GeO2/Ge(001) (model 2), Ge dangling bond (backed by three Ge) (charge 0; spin moment 1 μB; at the interface; nearest its centre are Ge at 0.0 Å, Ge at 2.5 Å and Ge at 2.5 Å) in a stack / PBEsol on HSE06 geometries (remark: atoms' shifts narrowly missed their lab check; one small model of the interface) / initial-state Ge 2p binding energy shift due to the defect, for a single atom 0.0 Å from the defect centre -0.06 eV / defect-induced initial-state Ge 2p binding-energy shift for one atom 2.5 Å from the defect center (lower-valued of 2 site types at that distance) -0.16 eV / defect-induced Ge 2p BE shift without final-state effects (one atom 2.5 Å from the defect center, higher signed value of the 2 site types there) 0.02 eV / initial-state Ge 2p binding energy shift due to the defect, for a single atom 2.6 Å from the defect centre -0.08 eV / initial-state O 1s binding energy shift due to the defect, for a single atom 3.2 Å from the defect centre 0.06 eV / initial-state ΔBE(O 1s) due to the defect (avg. of 2 atoms, 3.6 Å from defect center) -0.07 eV
HfO2/SiO2 on Si0.75Ge0.25(001) strained to Si, Si dangling bond (backed by two Ge and one O) with Al in place of the Si (charge 0; 0.7 Å into the Si0.75Ge0.25 from the Si0.75Ge0.25/SiO2 interface at the channel's lower face; nearest its centre are Al at 0.0 Å, O at 1.7 Å and Ge at 2.4 Å) in a stack / PBEsol on HSE06 geometries (remark: atoms' shifts narrowly missed their lab check; one small model of the interface; the alloy is an ordered stand-in) / initial-state Ge 2p binding energy shift due to the defect, for a single atom 4.0 Å from the defect centre -0.01 eV / initial-state ΔBE(Si 2p) due to the defect (avg. of 2 atoms, 4.0 Å from defect center) -0.03 eV / defect-induced initial-state Si 2p binding-energy shift for one atom 4.1 Å from the defect center (lower-valued of 2 site types at that distance) -0.04 eV / defect-induced Si 2p BE shift without final-state effects (one atom 4.1 Å from the defect center, higher signed value of the 2 site types there) 0.02 eV / initial-state Si 2p binding energy shift due to the defect, for a single atom 4.2 Å from the defect centre -0.04 eV / initial-state O 1s binding energy shift due to the defect, for a single atom 4.2 Å from the defect centre -0.05 eV